Simulation summary

Within HSE06 on r2SCAN geometries, an O atom (bonded to 1 In and 2 Ga; 3.76 Å from the defect) at an O vacancy (charge +2; the missing O was bonded to 2 In and 2 Zn; nearest metals Zn at 2.0 Å, In at 2.2 Å, In at 2.5 Å, Zn at 2.6 Å and Ga at 3.1 Å) in InGaZnO4 in the amorphous phase (remark: such values missed their lab check; a learned potential made the glass; includes a lasting rearrangement of the glass) is found to have a ¹⁷O C_Q of 5.22 MHz.

Within LAK on r2SCAN geometries, an O atom (bonded to 1 In and 2 Ga; 2.77 Å from the defect) at interstitial H (charge -1; as a hydroxyl; nearest metals Ga at 2.3 Å, Ga at 2.4 Å, Ga at 2.5 Å, In at 2.5 Å and In at 2.8 Å) in amorphous 2:3:1 indium-gallium-zinc oxide (remark: such values missed their lab check; a learned potential made the glass; it may ionize in a larger cell; metals trap two of the electrons, and in HSE06 such forms are almost never as stable as charge +1) is found to have a ¹⁷O C_Q of 4.48 MHz.

Within LAK on r2SCAN geometries, an O atom (bonded to 1 In and 3 Zn; to 1 In and 2 Zn without the defect; 3.29 Å from the defect) at interstitial H (charge -1; as H on metal; nearest metals In at 1.9 Å, In at 1.9 Å, In at 2.8 Å, Zn at 3.0 Å and Zn at 3.2 Å) in amorphous 5:1:6 indium-gallium-zinc oxide (remark: such values missed their lab check; a learned potential made the glass; usually not the lowest form at this charge) is found to have a ¹⁷O C_Q of 4.11 MHz.

Within r2SCAN, an O atom (bonded to 3 Ga; 2.75 Å from the defect) at an O vacancy holding one H (charge +1; as H on metal; the missing O was bonded to 3 Ga; nearest metals Ga at 1.8 Å, Ga at 2.2 Å, Ga at 2.3 Å, Ga at 2.8 Å and Ga at 3.4 Å) in In-Ga-O in the amorphous phase (In:Ga at. ratio 1:5) (remark: such values missed their lab check; a learned potential made the glass) is found to have a ¹⁷O C_Q of 5.89 MHz and an asymmetry parameter of the nuclear quadrupole interaction of 0.15.

An O atom (bonded to 4 In at 2.12 to 2.28 Å) in amorphous In-Zn oxide (In:Zn = 1:1) (defect-free, quenched sample 4) was studied in r2SCAN (remark: such values missed their lab check; a learned potential made the glass), where its ¹⁷O C_Q equals 1.41 MHz and its asymmetry parameter of the nuclear quadrupole interaction equals 0.51.

An O atom (bonded to 2 In and 1 Zn; 3.09 Å from the defect) at an O vacancy holding one H (charge -1; as H on metal; the missing O was bonded to 3 In; nearest metals In at 2.0 Å, In at 2.0 Å, In at 2.2 Å, In at 3.3 Å and In at 3.8 Å) in In-Zn-O in the amorphous phase (In:Zn at. ratio 2:1) was studied in HSE06 on r2SCAN geometries (remark: such values missed their lab check; a learned potential made the glass; the structure isn't a minimum in HSE06; it may ionize in a larger cell; metals trap two of the electrons, and in HSE06 such forms are almost never as stable as charge +1; includes a lasting rearrangement of the glass), where its ¹⁷O C_Q equals 4.48 MHz.

An O atom (bonded to 2 In and 2 Zn; 3.42 Å from the defect) at an O vacancy (charge +2; the missing O was bonded to 1 In and 3 Zn; nearest metals In at 2.1 Å, Zn at 2.3 Å, Zn at 2.7 Å, Zn at 3.1 Å and Zn at 3.2 Å) in In-Zn-O in the amorphous phase (In:Zn at. ratio 1:3) was studied in HSE06 on r2SCAN geometries (remark: such values missed their lab check; a learned potential made the glass), where its ¹⁷O C_Q equals -1.73 MHz.

An O atom (of a hydroxyl; neighbours Zn at 2.00 Å (which has 3 O), Zn at 2.03 Å (4 O), Zn at 2.08 Å (5 O); H at 1.008 Å; 1.01 Å from the defect) at interstitial H (charge -1; as a hydroxyl; nearest metals Zn at 2.3 Å, Zn at 2.3 Å, Zn at 2.6 Å, Zn at 2.7 Å and Zn at 2.9 Å) in In-Zn-O in the amorphous phase (In:Zn at. ratio 1:5) was studied in HSE06 on r2SCAN geometries (remark: such values missed their lab check; a learned potential made the glass; it may ionize in a larger cell; metals trap two of the electrons, and in HSE06 such forms are almost never as stable as charge +1), where its ¹⁷O C_Q equals -4.49 MHz and its asymmetry parameter of the nuclear quadrupole interaction equals 0.48.

Within LAK on r2SCAN geometries, an O atom (bonded to 3 Ga; 2.99 Å from the defect) at an O vacancy holding two H (charge +2; as one H on metal and a hydroxyl; the missing O was bonded to 3 Ga; nearest metals Ga at 1.8 Å, Ga at 2.4 Å, Ga at 2.8 Å, Ga at 2.9 Å and Ga at 3.1 Å) in amorphous In-Ga-Zn oxide (In:Ga:Zn = 1:4:1) (remark: such values missed their lab check; a learned potential made the glass) is found to have a ¹⁷O C_Q of 5.34 MHz.

An O atom (bonded to 1 In and 2 Ga; 3.20 Å from the defect) at an O vacancy (charge 0; the missing O was bonded to 2 In and 1 Ga; nearest metals Ga at 1.6 Å, In at 2.0 Å, In at 2.6 Å, In at 2.9 Å and In at 3.7 Å) in In-Ga-O in the amorphous phase (In:Ga at. ratio 3:1) was studied in LAK on r2SCAN geometries (remark: such values missed their lab check; a learned potential made the glass), where its ¹⁷O C_Q equals 3.62 MHz.

Within r2SCAN with semicore states, an O atom (bonded to 2 Ga and 1 Zn at 1.84 to 1.94 Å) in amorphous In-Ga-Zn oxide (In:Ga:Zn = 1:3:2) (defect-free, quenched sample 2) (remark: such values missed their lab check; a learned potential made the glass) is found to have a ¹⁷O C_Q of 4.52 MHz.

Within r2SCAN, an O atom (bonded to 1 Ga and 4 Zn; 3.95 Å from the defect) at an O vacancy holding one H (charge +1; as H on metal; the missing O was bonded to 1 Ga and 3 Zn; nearest metals Zn at 1.8 Å, Zn at 1.9 Å, Zn at 2.3 Å, Ga at 2.8 Å and Zn at 3.3 Å) in amorphous 1:3:6 indium-gallium-zinc oxide (remark: such values missed their lab check; a learned potential made the glass) is found to have a ¹⁷O C_Q of -2.72 MHz and an asymmetry parameter of the nuclear quadrupole interaction of 0.86.

Within LAK on r2SCAN geometries, an O atom (bonded to 2 Ga and 1 Zn; to 1 In, 2 Ga and 1 Zn without the defect; 3.04 Å from the defect) at interstitial H (charge -1; as H on metal; nearest metals Zn at 1.6 Å, In at 1.9 Å, Ga at 2.8 Å, In at 2.9 Å and In at 2.9 Å) in amorphous In-Ga-Zn oxide (In:Ga:Zn = 1:2:1) (remark: such values missed their lab check; a learned potential made the glass; usually not the lowest form at this charge) is found to have a ¹⁷O C_Q of 4.15 MHz.

An O atom (bonded to 2 In and 1 Ga; 2.91 Å from the defect) at an O vacancy holding one H (charge -1; as H on metal; the missing O was bonded to 2 In and 2 Ga; nearest metals In at 1.5 Å, Zn at 1.7 Å, In at 2.3 Å, Ga at 2.8 Å and Ga at 3.7 Å) in amorphous In-Ga-Zn oxide (In:Ga:Zn = 4:2:3) was studied in HSE06 on r2SCAN geometries (remark: such values missed their lab check; a learned potential made the glass; metals trap two of the electrons, and in HSE06 such forms are almost never as stable as charge +1), where its ¹⁷O C_Q equals 4.97 MHz.

An O atom (bonded to 2 In and 2 Ga; to 2 In and 1 Ga without the defect; 3.69 Å from the defect) at an O vacancy holding two H (charge 0; as two H on metals; the missing O was bonded to 1 In and 3 Zn; nearest metals Zn at 1.9 Å, Zn at 2.1 Å, In at 2.1 Å, Zn at 2.8 Å and Zn at 3.3 Å) in amorphous 3:1:1 indium-gallium-zinc oxide was studied in HSE06 on r2SCAN geometries (remark: such values missed their lab check; a learned potential made the glass), where its ¹⁷O C_Q equals 2.79 MHz.

An O atom (bonded to 2 In and 2 Zn at 1.93 to 2.29 Å) in amorphous In-Ga-Zn oxide (In:Ga:Zn = 4:1:1) (defect-free, quenched sample 1) was studied in LAK on r2SCAN geometries (remark: such values missed their lab check; a learned potential made the glass), where its ¹⁷O C_Q equals -2.02 MHz.

An O atom (bonded to 3 Ga; 3.35 Å from the defect) at an O vacancy holding one H (charge -1; as H on metal; the missing O was bonded to 3 Ga; nearest metals Ga at 1.7 Å, Ga at 1.8 Å, Ga at 2.5 Å, Ga at 3.0 Å and Ga at 3.7 Å) in Ga2O3 in the amorphous phase was studied in LAK on r2SCAN geometries (remark: such values missed their lab check; a learned potential made the glass; metals trap two of the electrons, and in HSE06 such forms are almost never as stable as charge +1), where its ¹⁷O C_Q equals 5.68 MHz.

Within LAK on r2SCAN geometries, an O atom (bonded to 3 In and 1 Ga at 1.92 to 2.45 Å) in amorphous 2:1:1 indium-gallium-zinc oxide (quenched structure 3, no defects) (remark: such values missed their lab check; a learned potential made the glass) is found to have a ¹⁷O C_Q of 1.80 MHz.

An O atom (bonded to 2 In and 1 Zn at 1.88 to 2.17 Å) in amorphous 2:1:2 indium-gallium-zinc oxide (quenched structure 1, no defects) was studied in LAK on r2SCAN geometries (remark: such values missed their lab check; a learned potential made the glass), where its ¹⁷O C_Q equals 2.60 MHz.

Within HSE06 on r2SCAN geometries, an O atom (bonded to 1 In, 1 Ga and 2 Zn at 1.96 to 2.28 Å) in amorphous 1:1:2 indium-gallium-zinc oxide (quenched structure 6, no defects) (remark: such values missed their lab check; a learned potential made the glass) is found to have a ¹⁷O C_Q of -2.75 MHz.

An O atom (bonded to 1 In and 2 Ga at 1.83 to 2.23 Å) in In-Ga-O in the amorphous phase (In:Ga at. ratio 1:1) (quenched structure 2, no defects) was studied in r2SCAN (remark: such values missed their lab check; a learned potential made the glass), where its ¹⁷O C_Q equals 6.55 MHz and its asymmetry parameter of the nuclear quadrupole interaction equals 0.30.

An O atom (bonded to 1 Ga and 2 Zn at 1.82 to 1.94 Å) in amorphous 2:2:1 indium-gallium-zinc oxide (quenched structure 7, no defects) was studied in r2SCAN (remark: such values missed their lab check; a learned potential made the glass), where its ¹⁷O C_Q equals 4.63 MHz and its asymmetry parameter of the nuclear quadrupole interaction equals 0.73.

An O atom (bonded to 2 In and 1 Zn at 1.92 to 2.07 Å) in amorphous In-Zn oxide (In:Zn = 5:1) (defect-free, quenched sample 1) was studied in HSE06 on r2SCAN geometries (remark: such values missed their lab check; a learned potential made the glass; the sign means little, as η is near 1), where its ¹⁷O C_Q equals 4.92 MHz.

Within r2SCAN with semicore states, an O atom (bonded to 4 In at 2.15 to 2.35 Å) (the lower in coupling of 2 such) in In2O3 in the amorphous phase (quenched structure 1, no defects) (remark: such values missed their lab check; a learned potential made the glass) is found to have a ¹⁷O C_Q of 2.10 MHz.

Within LAK on r2SCAN geometries, an O atom (bonded to 4 Zn; 2.66 Å from the defect) at interstitial H (charge -1; as H on metal; nearest metals Zn at 1.7 Å, Zn at 1.8 Å, Zn at 2.2 Å, Zn at 2.7 Å and Zn at 2.9 Å) in amorphous 1:1:4 indium-gallium-zinc oxide (remark: such values missed their lab check; a learned potential made the glass; usually not the lowest form at this charge) is found to have a ¹⁷O C_Q of 0.65 MHz.

Within LAK on r2SCAN geometries, an O atom (bonded to 1 Ga and 3 Zn; 3.95 Å from the defect) at interstitial H (charge -1; as a hydroxyl; nearest metals Zn at 2.3 Å, Zn at 2.5 Å, In at 2.6 Å, In at 2.6 Å and In at 2.9 Å) in amorphous 3:1:2 indium-gallium-zinc oxide (remark: such values missed their lab check; a learned potential made the glass; it may ionize in a larger cell; metals trap two of the electrons, and in HSE06 such forms are almost never as stable as charge +1) is found to have a ¹⁷O C_Q of 1.08 MHz.

An O atom (bonded to 3 In and 1 Zn; 2.99 Å from the defect) at an O vacancy (charge 0; the missing O was bonded to 2 In and 1 Ga; nearest metals In at 1.7 Å, In at 1.8 Å, Ga at 2.4 Å, In at 3.0 Å and Ga at 3.4 Å) in amorphous 3:2:1 indium-gallium-zinc oxide was studied in LAK on r2SCAN geometries (remark: such values missed their lab check; a learned potential made the glass), where its ¹⁷O C_Q equals 2.27 MHz.